Simulation summary

According to r²SCAN+rVV10, TiI4 adsorbed on a full inhibitor layer of aniline (bound by aniline → C6H6N* + ½ H2; 5.4 per nm²), less one molecule per cell, on pristine Cu(111) (1.48 nm² of surface per supercell) has a shortest iodine–hydrogen distance, from the molecule to an inhibitor of 3.04 angstrom, a h(Ti) of the precursor above the uppermost heavy atom of the unperturbed layer of 3.9 angstrom and a net Bader charge of the adsorbed molecule of -0.14 e.